Q: What does r2SCAN+rVV10 give for a Ti substitutional on Fe (Ti_Fe) in VFeO₄ (Pnc2) (sublattice concentration 1/4) (remark: not the ground state)?
A: The cell spin magnetic moment is 14 Bohr magnetons and the maximum local spin moment is 3.922 Bohr magnetons.

Q: What does PBEsol give for Bi substituting for Fe in Cs3FeBr5 (I4/mcm) (1 in 4)?
A: The cell spin magnetic moment is 13 Bohr magnetons and the maximum local spin moment is 3.363 Bohr magnetons.

Q: What does r2SCAN give for a neutral Cu vacancy (V_Cu) in a sheet of CuGeO₃ (periodic cell with 30 atoms) (remark: not the ground state)?
A: The cell spin magnetic moment is 3 Bohr magnetons and the maximum local spin moment is 0.655 Bohr magnetons.

Q: What does v2-sregTM give for a Ge substitutional on Sb (Ge_Sb) in Ca₃LiSbO₆ (R3̄c) (sublattice concentration 1/4)?
A: The cell spin magnetic moment is 1 Bohr magnetons and the maximum local spin moment is 0.097 Bohr magnetons.

Task: estimate the PBEsol result for a neutral Zn antisite on the Al site (Zn_Al) (site 2 of 2) in SnAl₂ZnO₆ (R3) (periodic cell with 40 atoms).
Answer: cell spin magnetic moment 1 Bohr magnetons and maximum local spin moment 0.093 Bohr magnetons

Task: estimate the LDA result for Cd substituting for Bi (3-fold site) in CaBi2TiO6 (R3) (1 in 6) (remark: doubtful: the moment doesn't fit the electron count, so bands are partly filled on this k-mesh).
Answer: cell spin magnetic moment 0.852 Bohr magnetons and maximum local spin moment 0.115 Bohr magnetons

Task: estimate the r2SCAN result for Pb substituting for V in K2H2VOF5 (C2/c) (1 in 4).
Answer: cell spin magnetic moment 5 Bohr magnetons and maximum local spin moment 1.370 Bohr magnetons

Q: What does PBEsol give for a Ga substitutional on Zn (Ga_Zn) (next to 1 S and 3 Se) in ZnMgSSe (Pm) (x_Ga = 12.5%)?
A: The cell spin magnetic moment is 0.925 Bohr magnetons and the maximum local spin moment is 0.229 Bohr magnetons.